First-principles data

| Crystal | Space group | System | Method | Remark | Result |
|---|---|---|---|---|---|
| Ga interstitial near the amorphous HfO$_{2}$/amorphous In$_{3}$GaZn$_{2}$O$_{8}$ interface | - | 7.0 Å into the amorphous In3GaZn2O8 from interface 2, bonded to 4 O at charge +3 | r²SCAN | one site in one model; shallow levels aren't counted | stable charge state q for any E$_{F}$ in the a-In$_{3}$GaZn$_{2}$O$_{8}$ gap 3 e |
| gas-phase dissociative ionization e⁻ + Co(NMe2)2 → Co(NMe2) + NMe2⁺ (rearranged) + 2 e⁻ | - | - | ωB97M-V//ωB97X-D3(BJ) | not checked against measurements; a ground state's spin is unsure; spin-contaminated | E$_{th}$ (thermochemical, 0 K) 8.61 eV |
| (110) surface of GaP, otherwise clean | - | reaction H2(g) + CH3* → H* + CH4(g) (exchange with a surface group; the molecule's H atom bonds to the surface group's C atom, and the rest of the molecule stays on the surface) at a surface Ga atom, one P neighbour carrying H, 1.25 nm² slab cell | r²SCAN+rVV10 | - | TS bond length of the new H-C bond 1.46 angstrom; H-H distance at the transition state (a bond that the reaction breaks) 1.00 Å; TS bond length of the scissile Ga-C bond 2.16 angstrom; lower bound on the imaginary barrier frequency ω‡ 1087 cm^-1 |
| Br_Se point defect in suspended monolayer InSe | - | - | r²SCAN+rVV10 + spin-orbit coupling | such values missed their lab check | E(+1/-1) - E$_{VBM}$ 1.68 eV; E$_{CBM}$ - E(+1/-1) 0.37 eV; CTL (+1/-1) w.r.t. vacuum -4.56 eV |
| surface obtained from clean α-Al$_{2}$O$_{3}$(1$\bar{1}$02) by exchanging 1.6 O/nm² for 2 Br apiece | - | reaction O(surface) + Br2(g) → 2 Br(surface) + 1/2 O2(g), cell area 1.22 nm² | r²SCAN+rVV10 | not checked against measurements; a rebuilt layer, which a real surface needn't reach | average reaction energy from zero to this coverage 0.14 eV |
| MoO2(acac)2 adsorbed on Mo(110) precovered with 1.7 acac per nm² | - | 1.75 nm² cell, acac: acetylacetonate | optB88-vdW//rev-vdW-DF2 | the same calculation in rev-vdW-DF2 missed its lab check on clean surfaces; an adsorbed state may be short-lived; the search may have missed a lower arrangement of the layer | shift in adsorption energy vs. the clean surface (positive if weaker) 0.39 eV |
| a-In-Zn-O (cation ratio In:Zn = 2:1) | - | O atom (bonded to 2 In and 1 Zn; 3.42 Å from the defect) at interstitial H (charge -1; as a hydroxyl; nearest metals Zn at 2.2 Å, In at 2.3 Å, In at 2.4 Å, In at 2.6 Å and Zn at 2.7 Å) | r²SCAN | not checked against measurements; a learned potential made the glass; it may ionize in a larger cell; metals trap two of the electrons, and in HSE06 such forms are almost never as stable as charge +1; includes a lasting rearrangement of the glass; without the cell's charged background, about 0.2 eV higher per unit of positive charge; with the core hole its sign may differ | ΔE$_{B}$(O 1s, initial state) with respect to the pristine-film O average -0.27 eV; O 1s BE shift (initial state only, same atom, defective minus pristine) 0.12 eV |
| TaN | P-6m2 | cleavage through a sheet of Re on Ta sites in the (10-10) plane, WC-type structure, 2.95 Re per nm² or 1 per 4 primitive cells of the plane, neutral cell, cut between atomic planes 1.70 Å apart, with N outermost on one side and Ta on the other | PBEsol on rescaled r²SCAN geometries | not checked against measurements; may be of another magnetic state | rigid ΔW$_{sep}$ per Re atom (doped minus pure crystal) -2.14 eV; σ$_{max}$ of the rigid traction–separation curve (estimated at the r²SCAN peak position) 52.6 GPa; relative change in cohesive strength vs. the pure crystal (estimated at the r2SCAN peak-stress separation) -16.4 % |
| LaCl3(10-10) | - | reaction La(THF)* + THF(g) → La(THF)2* at a top La atom (originally bonded to 8 Cl), 1.96 nm² cell | ωB97M-V//r²SCAN+rVV10 | not checked against measurements; a state may be metastable | reaction energy of the ligand's uptake -0.62 eV |
| gaseous IrCp(CO)(py) | - | name: carbonyl(cyclopentadienyl)(pyridine)iridium | G0W0@ωB97X-D3(BJ)//ωB97X-D3(BJ) | not checked against measurements | IE of occupied level 1, numbered from the top with degenerate levels merged 5.9 eV; IE of occupied level 2, numbered from the top with degenerate levels merged 6.9 eV; IE of occupied level 3, numbered from the top with degenerate levels merged 7.8 eV; IE of occupied level 4, numbered from the top with degenerate levels merged 8.4 eV; IE of occupied level 5, numbered from the top with degenerate levels merged 9.2 eV; IE of occupied level 6, numbered from the top with degenerate levels merged 9.7 eV |
| H at an O vacancy site in amorphous Sn Zn oxide with Sn and Zn in the atomic ratio 2:1 | - | avg. over sites | HSE06 | a learned potential made the glass; not checked against measurements; the RPA puts such levels lower in energy; some of its traps are shallow in r2SCAN, and may ionise in a larger cell; at some sites another trap is over 1 eV lower | E$_{CBM}$ - E(+1/-1) -0.79 eV; E$_{C}$ − ε(+1/-1) after any downhill hop in each charge state -1.01 eV |
| α-cristobalite SiO$_{2}$(101) with a single-silanol density of 4.9 nm⁻² | - | reaction O-Al(iBu)2* + H → O-Al(iBu)* + isobutane (ligand's removal by a hydrogen atom; following O-H* + Al(iBu)3 → O-Al(iBu)2* + isobutane; the grafted Al is bonded to one O and one OH of the surface), simulation cell of area 1.63 nm² | transition-state theory on rev-vdW-DF2//r²SCAN+rVV10 | not checked against measurements; a lower path may exist | log10 of the pseudo-first-order rate constant (s⁻¹) for reaction of a free site with the gas at 1 Torr and 100 °C -2.5; log10 of the pseudo-first-order rate constant (s⁻¹) for reaction of a free site with the gas at 1 Torr and 200 °C -1.0; log10 of the pseudo-first-order rate constant (s⁻¹) for reaction of a free site with the gas at 1 Torr and 300 °C 0.0; log10 of the pseudo-first-order rate constant (s⁻¹) for reaction of a free site with the gas at 1 Torr and 400 °C 0.6; log10(k/s⁻¹) from the adsorbed state at 100 °C 3.3 |
| amorphous In-Ga-Zn-O (In:Ga:Zn = 10:1:1) | - | H atom (neighbours In at 1.84 Å (which has 4 O), In at 2.31 Å (5 O); nearest O at 2.52 and 2.80 Å) at an O vacancy holding two H (charge 0; as two H on metals; the missing O was bonded to 2 In and 1 Ga; nearest metals In at 1.8 Å, In at 2.1 Å, Ga at 2.9 Å, In at 3.2 Å and In at 3.5 Å) | HSE06 on r²SCAN geometries | such values missed their lab check, which had only other elements; a learned potential made the glass | nuclear quadrupole coupling constant C_Q of ²H 0.038 MHz; asymmetry η$_{Q}$ of the quadrupole coupling tensor 0.43 |
| Mn-doped 2H-WS$_{2}$ (P63/mmc) with 4.17% of W sites substituted (7.7×10²⁰ cm⁻³) | - | bulk, supercell with neutral dopants, fixed undoped r2SCAN+rVV10 lattice, Wyckoff site symmetry mm2, spin-orbit coupling omitted | r²SCAN on r²SCAN+rVV10 geometries | not checked against measurements; another form is close in energy, and other methods may prefer it | doping-induced shift of the lowest majority-spin CBM sublevel 0.031 eV; fraction of the majority-spin conduction-band-edge spectral weight in the lowest of its split levels 64 %; doping-induced shift of the second-lowest majority-spin CBM sublevel 0.223 eV; spectral weight of the second-lowest component of the split conduction band edge, spin majority 22 % |
| a-Ga-Zn-O (cation ratio Ga:Zn = 5:1) | - | Ga atom (bonded to 4 O; 3.75 Å from the defect) at an O vacancy (charge 0; the missing O was bonded to 3 Ga; nearest metals Ga at 1.6 Å, Ga at 1.6 Å, Ga at 2.9 Å, Zn at 3.7 Å and Ga at 3.7 Å) | HSE06 on r²SCAN geometries | such values missed their lab check; a learned potential made the glass | nuclear quadrupole coupling constant C_Q of ⁷¹Ga 20.0 MHz |
| clean MgO(100) | - | surface Mg atom (bonded to 4 O, and to F of the adsorbate; 0.1 Å below the adsorbate-free surface's top heavy atom; one of 2 alike) beside the adsorbed product of the step WF6 → WF5* + F*, 0.71 nm⁻² coverage | PBEsol ΔSCF on r²SCAN+rVV10 geometries | its lab check passed, but had no case like this; the product may have lower forms | XPS chemical shift of Mg 2p3/2 from the substrate component 1.19 eV |